Calculated properties

H interstitial in amorphous In-Ga-Zn-O (In:Ga:Zn = 2:3:1), EF at CBM, ½H2 as reference state, 174-atom structure no. 2 / HISS (remark: a learned potential made the glass; not checked against measurements; includes a lasting rearrangement of the glass) / minimum E_form over sites (q = -1, hydroxyl next to 2 trapped electrons): -0.28 eV
interstitial H in non-crystalline Ga-Zn oxide of metal ratio Ga:Zn = 2:1, EF at CBM, ½H2 as reference state, 168-atom structure no. 5 / DD-PBE0 (remark: a learned potential made the glass; not checked against measurements) / formation energy at the most stable site in charge state +1: 0.40 eV / lowest formation energy over sites at charge -1, considering only hydride configurations at -1: -1.26 eV
H interstitial in amorphous In-Ga-Zn-O (In:Ga:Zn = 1:1:2), EF at CBM, ½H2 as reference state, 162-atom structure no. 8 / HISS (remark: a learned potential made the glass; not checked against measurements) / formation energy at the most stable site in charge state +1: -0.58 eV / lowest formation energy over sites at charge -1, considering only hydride configurations at -1: 0.06 eV
an O vacancy in amorphous In-Ga-Zn oxide (In:Ga:Zn = 2:1:2), 161-atom sample no. 1, Fermi level at the conduction band minimum, against ½O2 / HSE06 (relaxed in HSE06) (remark: a learned potential made the glass; not checked against measurements) / formation energy at the most stable site in charge state +2: 1.77 eV / formation energy at the most stable site in charge state 0: 2.65 eV
O-site vacancy in an amorphous InGaZnO4 model cooled at 270 K/ps, EF at CBM, ½O2 as reference state, 168-atom structure no. 1 / HSE06 (remark: a learned potential made the glass; not checked against measurements; corrected for the glass's own relaxation) / formation energy at the most stable site in charge state +2: 2.25 eV
interstitial H in amorphous In-Ga-Zn oxide (In:Ga:Zn = 1:4:1), 174-atom sample no. 6, Fermi level at the conduction band minimum, against ½H2 / HISS (remark: a learned potential made the glass; not checked against measurements; includes a lasting rearrangement of the glass) / minimum E_form over sites (q = -1, hydroxyl next to 2 trapped electrons): -0.83 eV
O-vacancy defect in a-In-Ga-Zn-O of metal composition In:Ga:Zn = 1:3:6 (atomic), EF at CBM, ½O2 as reference state, 154-atom structure no. 2 / HISS (remark: a learned potential made the glass; not checked against measurements; corrected for the glass's own relaxation) / formation energy at the most stable site in charge state +2: 2.95 eV
interstitial H in non-crystalline In-Ga oxide of metal ratio In:Ga = 2:1, EF at CBM, ½H2 as reference state, 180-atom structure no. 6 / r2SCAN (remark: a learned potential made the glass; not checked against measurements) / formation energy at the most stable site in charge state +1: -1.38 eV / lowest formation energy over sites at charge -1, considering only hydride configurations at -1: 0.94 eV / minimum E_form over sites (q = -1, hydroxyl next to 2 trapped electrons): 0.10 eV
H interstitial in amorphous In-Ga-Zn-O (In:Ga:Zn = 5:1:3), EF at CBM, ½H2 as reference state, 168-atom structure no. 2 / r2SCAN (remark: a learned potential made the glass; not checked against measurements) / formation energy at the most stable site in charge state +1: -1.86 eV / lowest formation energy over sites at charge -1, considering only hydride configurations at -1: 0.49 eV
an O vacancy in amorphous In2O3, 180-atom sample no. 4, Fermi level at the conduction band minimum, against ½O2 / DD-PBE0 (remark: a learned potential made the glass; not checked against measurements; corrected for the glass's own relaxation) / formation energy at the most stable site in charge state 0: 2.35 eV
O-vacancy defect in a-In-Ga-Zn-O of metal composition In:Ga:Zn = 3:2:1 (atomic), EF at CBM, ½O2 as reference state, 174-atom structure no. 2 / HSE06 (remark: a learned potential made the glass; not checked against measurements; corrected for the glass's own relaxation) / formation energy at the most stable site in charge state +2: 1.58 eV
an O vacancy in amorphous In-Ga-Zn oxide (In:Ga:Zn = 4:2:3), mean over samples, Fermi level at the conduction band minimum, against ½O2 / HSE06 (relaxed in HSE06) (remark: a learned potential made the glass; not checked against measurements) / formation energy at the most stable site in charge state +2: 1.91 eV / formation energy at the most stable site in charge state 0: 2.40 eV
interstitial H in non-crystalline Ga-Zn oxide of metal ratio Ga:Zn = 5:1, EF at CBM, ½H2 as reference state, 174-atom structure no. 3 / HSE06 (relaxed in HSE06) (remark: a learned potential made the glass; not checked against measurements; includes a lasting rearrangement of the glass) / minimum E_form over sites (q = -1, hydroxyl next to 2 trapped electrons): 0.17 eV
H interstitial in amorphous In-Ga-Zn-O (In:Ga:Zn = 1:3:2), EF at CBM, ½H2 as reference state, 168-atom structure no. 8 / HSE06 (remark: a learned potential made the glass; not checked against measurements) / formation energy at the most stable site in charge state +1: -0.69 eV / lowest formation energy over sites at charge -1, considering only hydride configurations at -1: 0.40 eV
interstitial H in non-crystalline In-Zn oxide of metal ratio In:Zn = 1:5, EF at CBM, ½H2 as reference state, 150-atom structure no. 5 / DD-PBE0 (remark: a learned potential made the glass; not checked against measurements) / formation energy at the most stable site in charge state +1: -0.69 eV / lowest formation energy over sites at charge -1, considering only hydride configurations at -1: 0.45 eV
missing oxygen atom in amorphous In-Ga oxide with an In-to-Ga atomic ratio of 1:1, EF at CBM, ½O2 as reference state, 180-atom structure no. 2 / r2SCAN (remark: a learned potential made the glass; not checked against measurements; corrected for the glass's own relaxation) / formation energy at the most stable site in charge state +2: 1.93 eV